copper(II) selenate in P-1 was studied in r²SCAN, where its C11 equals 80.8 GPa, its C12 equals 20.1 GPa, its C13 equals 18.9 GPa, its C22 equals 102 GPa, its C23 equals 41.7 GPa and its C33 equals 32.1 GPa.